Simulation summary

We ran DD-r2SCAN on F at the O position (FO) in cubic scandium(III) oxide (Ia-3, No. 206) (ground-state configuration in each charge state) (remark: not checked against measurements) and found that its relaxation volume (charge -1, Fermi level at the valence band top) is 6.9 Å³, its relaxation volume (charge -1, Fermi level at the conduction band bottom) is 5.6 Å³, its slope of the formation energy with tensile biaxial strain in the (001) plane (charge -1, Fermi level at the valence band top, minimum over orientations) is -102 meV/%, its slope of the formation energy with tensile biaxial strain in the (001) plane (charge -1, Fermi level at the valence band top, maximum over orientations) is -84 meV/%, its slope of the formation energy with tensile strain under uniaxial stress along [110] (charge -1, Fermi level at the valence band top, minimum over orientations) is -56 meV/% and its slope of the formation energy with tensile strain under uniaxial stress along [110] (charge -1, Fermi level at the valence band top, maximum over orientations) is -11 meV/%.

When a Na interstitial defect (Na(i)) in diamond (carbon) (in the lowest-energy configuration along its migration path) is calculated with PBEsol (remark: the same calculation in r2SCAN missed its lab check), the relaxation volume (charge +1, Fermi level at the valence band top) is 13.8 Å³ and the relaxation volume (charge +1, Fermi level at the conduction band bottom) is 14.6 Å³.

We ran HSE06 on Si on Hf's site next to a vacancy of O in HfZrO4 (Pc) (an ordered alloy, in its lowest form at each charge) (remark: not checked against measurements) and found that its relaxation volume (charge -1, Fermi level at the valence band top) is 2.8 Å³ and its relaxation volume (charge -1, Fermi level at the conduction band bottom) is 1.0 Å³.

When a vacancy–Mg defect pair (VO–MgHf) in monoclinic hafnium dioxide (P2_1/c, No. 14) (ground-state configuration in each charge state) is calculated with r2SCAN (remark: not checked against measurements), the relaxation volume (charge -1, Fermi level at the valence band top) is 0.0 Å³ and the relaxation volume (charge -1, Fermi level at the conduction band bottom) is -0.9 Å³.

We ran r2SCAN on Ga on Zn's site in wurtzite ZnO (P63mc) (in its lowest form at each charge) (remark: not checked against measurements) and found that its relaxation volume (charge +1, Fermi level at the valence band top) is 1.5 Å³, its relaxation volume (charge +1, Fermi level at the conduction band bottom) is 3.2 Å³, its slope of the formation energy with tensile biaxial strain in the (001) plane (charge +1, Fermi level at the valence band top) is -27 meV/% and its slope of the formation energy with tensile strain under uniaxial stress along [100] (charge +1, Fermi level at the valence band top) is -7 meV/%.

We ran DD-r2SCAN on a Cu–Zn defect pair (Cu(i)–Zn(Si)) in Si (silicon) (ground-state configuration in each charge state) and found that its relaxation volume (charge 0) is 7.1 Å³, its slope of the formation energy with tensile biaxial strain in the (001) plane (charge 0, minimum over orientations) is -80 meV/%, its slope of the formation energy with tensile biaxial strain in the (001) plane (charge 0, maximum over orientations) is -43 meV/%, its slope of the formation energy with tensile strain under uniaxial stress along [110] (charge 0, minimum over orientations) is -55 meV/% and its slope of the formation energy with tensile strain under uniaxial stress along [110] (charge 0, maximum over orientations) is 15 meV/%.

We ran r2SCAN on W at the Al position (WAl) in AlN (aluminum nitride) (ground-state configuration in each charge state) (remark: not checked against measurements) and found that its relaxation volume (charge +3, Fermi level at the valence band top) is 7.5 Å³, its relaxation volume (charge +3, Fermi level at the conduction band bottom) is 27.8 Å³, its slope of the formation energy with tensile biaxial strain in the (001) plane (charge +3, Fermi level at the valence band top) is 97 meV/% and its slope of the formation energy with tensile strain under uniaxial stress along [100] (charge +3, Fermi level at the valence band top) is 35 meV/%.

We ran DD-r2SCAN on Ru at the Si position (RuSi) in 4H-silicon carbide (ground-state configuration in each charge state) (remark: not checked against measurements) and found that its relaxation volume (charge 0) is 5.2 Å³, its slope of the formation energy with tensile biaxial strain in the (001) plane (charge 0) is -136 meV/% and its slope of the formation energy with tensile strain under uniaxial stress along [100] (charge 0) is -54 meV/%.

We ran RPBE on Zn at the Co position (ZnCo) in CaF2-type cobalt disilicide (remark: not checked against measurements) and found that its relaxation volume is 7.9 Å³, its slope of the formation energy with tensile biaxial strain in the (001) plane is -63 meV/% and its slope of the formation energy with tensile strain under uniaxial stress along [100] is -19 meV/%.

We ran PBEsol on a N interstitial defect (N(i)) in bixbyite indium sesquioxide (Ia-3, No. 206) (in the lowest-energy configuration along its migration path) (remark: a rival form or path lies close; not checked against measurements) and found that its relaxation volume (charge +3, Fermi level at the valence band top) is 18.2 Å³ and its relaxation volume (charge +3, Fermi level at the conduction band bottom) is 34.1 Å³.

When a vacancy–As defect pair (VN–AsN) in GaN (gallium(III) nitride) (ground-state configuration in each charge state) is calculated with HSE06 (remark: not checked against measurements), the relaxation volume (charge +1, Fermi level at the valence band top) is 16.3 Å³, the relaxation volume (charge +1, Fermi level at the conduction band bottom) is 22.4 Å³, the slope of the formation energy with tensile biaxial strain in the (001) plane (charge +1, Fermi level at the valence band top) is -280 meV/%, the slope of the formation energy with tensile strain under uniaxial stress along [100] (charge +1, Fermi level at the valence band top, minimum over orientations) is -131 meV/% and the slope of the formation energy with tensile strain under uniaxial stress along [100] (charge +1, Fermi level at the valence band top, maximum over orientations) is -56 meV/%.

We ran r2SCAN on a vacancy–N defect pair (VO–NO) in alpha-aluminium oxide (R-3c, No. 167) (ground-state configuration in each charge state) (remark: not checked against measurements) and found that its relaxation volume (charge +1, Fermi level at the valence band top) is 4.9 Å³, its relaxation volume (charge +1, Fermi level at the conduction band bottom) is 12.8 Å³, its slope of the formation energy with tensile biaxial strain in the (001) plane (charge +1, Fermi level at the valence band top) is -25 meV/%, its slope of the formation energy with tensile strain under uniaxial stress along [100] (charge +1, Fermi level at the valence band top, minimum over orientations) is -48 meV/% and its slope of the formation energy with tensile strain under uniaxial stress along [100] (charge +1, Fermi level at the valence band top, maximum over orientations) is 16 meV/%.

We ran HSE06 on an O–P defect pair (O(i)–P(Si)) in beta-silicon nitride (P6_3/m, No. 176) (ground-state configuration in each charge state) (remark: not checked against measurements) and found that its relaxation volume (charge -1, Fermi level at the valence band top) is 2.1 Å³, its relaxation volume (charge -1, Fermi level at the conduction band bottom) is -0.1 Å³, its slope of the formation energy with tensile biaxial strain in the (001) plane (charge -1, Fermi level at the valence band top) is -172 meV/%, its slope of the formation energy with tensile strain under uniaxial stress along [100] (charge -1, Fermi level at the valence band top, minimum over orientations) is -65 meV/% and its slope of the formation energy with tensile strain under uniaxial stress along [100] (charge -1, Fermi level at the valence band top, maximum over orientations) is -28 meV/%.

When a vacancy–Cu defect pair (VTi–CuTi) in TiN (titanium mononitride) (in the lowest-energy configuration along its migration path) is calculated with PBEsol (remark: a rival form or path lies close; not checked against measurements), the relaxation volume is -2.7 Å³.

We ran r2SCAN on a substitutional Ir impurity (IrCu) in Cu (copper) (remark: the same calculation in PBEsol missed its lab check) and found that its relaxation volume is 3.8 Å³, its slope of the formation energy with tensile biaxial strain in the (111) plane is -50 meV/% and its slope of the formation energy with tensile strain under uniaxial stress along [100] is -7 meV/%.

When a N interstitial defect (N(i)) in Mo (molybdenum) (Im-3m, No. 229) is calculated with r2SCAN, the relaxation volume (216-site supercell) is 8.1 Å³, the distance from the defect atom to the nearest Mo atom is 1.94 Å and the Bader charge of the N defect atom is -1.55 e.

When a substitutional Mo impurity (MoIr) in Ir (iridium) is calculated with RPBE (remark: the same calculation in PBEsol missed its lab check), the relaxation volume is 0.9 Å³, the slope of the formation energy with tensile biaxial strain in the (111) plane is -27 meV/% and the slope of the formation energy with tensile strain under uniaxial stress along [100] is -8 meV/%.

We ran RPBE on a vacancy–Si defect pair (VRh–SiRh) in Rh (metallic rhodium) (in the lowest-energy configuration along its migration path) (remark: the same calculation in PBEsol missed its lab check) and found that its relaxation volume is -6.7 Å³.

When Si on Ti's site in C54 TiSi2 (Fddd) is calculated with r2SCAN (remark: not checked against measurements), the relaxation volume is 0.0 Å³, the slope of the formation energy with tensile biaxial strain in the (001) plane is 54 meV/% and the slope of the formation energy with tensile strain under uniaxial stress along [100] is 50 meV/%.

When Sb at the Ru position (SbRu) in B2 ruthenium aluminide (Pm-3m, No. 221) is calculated with r2SCAN (remark: not checked against measurements), the relaxation volume is 9.1 Å³, the slope of the formation energy with tensile biaxial strain in the (001) plane is -135 meV/% and the slope of the formation energy with tensile strain under uniaxial stress along [100] is -46 meV/%.

We ran DD-r2SCAN on Hf at the Mg position (HfMg) in MgO (magnesia) (ground-state configuration in each charge state) (remark: not checked against measurements) and found that its relaxation volume (charge 0) is 9.7 Å³.

We ran r2SCAN on the bound H–vacancy pair, with the vacancy on the Ti site, in TiB2 (titanium diboride) (P6/mmm, No. 191) (H adjacent to 1 B) (remark: rough, from a coarse k-mesh) and found that its relaxation volume is -1.4 Å³.

When Si on Sn's site in rutile SnO2 (P42/mnm) (in its lowest form at each charge) is calculated with HSE06 (remark: not checked against measurements), the relaxation volume (charge +1, Fermi level at the valence band top) is -11.6 Å³ and the relaxation volume (charge +1, Fermi level at the conduction band bottom) is -2.8 Å³.

We ran r2SCAN on a vacancy–N defect pair (VGa–NO) in InGaZnO4 (IGZO) (P2/m, No. 10) (ordered-cation model, ground-state structure for each q) (remark: the pair may not be bound; not checked against measurements) and found that its relaxation volume (charge -3, Fermi level at the valence band top) is 7.0 Å³ and its relaxation volume (charge -3, Fermi level at the conduction band bottom) is -2.5 Å³.

We ran HSE06 on a F–As defect pair (FO–AsGe) in argutite (germanium oxide) (ground-state configuration in each charge state) (remark: the pair may not be bound; not checked against measurements) and found that its relaxation volume (charge +2, Fermi level at the valence band top) is 2.8 Å³, its relaxation volume (charge +2, Fermi level at the conduction band bottom) is 19.7 Å³, its slope of the formation energy with tensile biaxial strain in the (001) plane (charge +2, Fermi level at the valence band top) is -90 meV/% and its slope of the formation energy with tensile strain under uniaxial stress along [100] (charge +2, Fermi level at the valence band top) is -25 meV/%.

When Hf on Sc's site in Al3Sc (Pm-3m) is calculated with r2SCAN, the relaxation volume (216-site supercell) is -1.9 Å³, the distance from the defect atom to the nearest Al atom is 2.89 Å and the Bader charge of the Hf defect atom is 0.75 e.

We ran DD-r2SCAN on a vacancy–F defect pair (VSi–FO) in sinoite (disilicon dinitride oxide) (ground-state configuration in each charge state) (remark: not checked against measurements) and found that its relaxation volume (charge -2, Fermi level at the valence band top) is 8.5 Å³ and its relaxation volume (charge -2, Fermi level at the conduction band bottom) is -11.8 Å³.

When C on Si's site next to P on Si's site in alpha-quartz SiO2 (P3221) (in its lowest form at each charge) is calculated with DD-r2SCAN (remark: not checked against measurements), the relaxation volume (charge +1, Fermi level at the valence band top) is -27.1 Å³, the relaxation volume (charge +1, Fermi level at the conduction band bottom) is -6.5 Å³, the slope of the formation energy with tensile biaxial strain in the (001) plane (charge +1, Fermi level at the valence band top) is 121 meV/%, the slope of the formation energy with tensile strain under uniaxial stress along [100] (charge +1, Fermi level at the valence band top, minimum over orientations) is 35 meV/% and the slope of the formation energy with tensile strain under uniaxial stress along [100] (charge +1, Fermi level at the valence band top, maximum over orientations) is 80 meV/%.

We ran r2SCAN on Al at the Si position (AlSi) in Ni2Si (dinickel silicide) (Pnma, No. 62) and found that its relaxation volume (192-site supercell) is 1.6 Å³, its distance from the defect atom to the nearest Ni atom is 2.36 Å and its Bader charge of the Al defect atom is 2.06 e.

When a Co interstitial defect (Co(i)) in zinc-blende SiGe (F-43m, No. 216) (ordered alloy, ground-state structure in each charge state) is calculated with r2SCAN (remark: not checked against measurements), the relaxation volume (charge +1, Fermi level at the valence band top) is 4.7 Å³, the relaxation volume (charge +1, Fermi level at the conduction band bottom) is 1.9 Å³, the slope of the formation energy with tensile biaxial strain in the (001) plane (charge +1, Fermi level at the valence band top) is -32 meV/% and the slope of the formation energy with tensile strain under uniaxial stress along [110] (charge +1, Fermi level at the valence band top) is -15 meV/%.

We ran r2SCAN on a Ca-on-Si antisite (CaSi) in CaSi (calcium monosilicide) (Cmcm, No. 63) and found that its relaxation volume (96-site supercell) is 25.8 Å³, its Bader charge of the antisite Ca atom is 0.49 e and its magnetic moment of the antisite Ca atom is 0.37 μB.

When a vacancy–C defect pair (VO–CO) in anatase titania (I4_1/amd, No. 141) (in the lowest-energy configuration along its migration path) is calculated with HSE06 (remark: a rival form or path lies close; not checked against measurements), the relaxation volume (charge 0) is 8.5 Å³.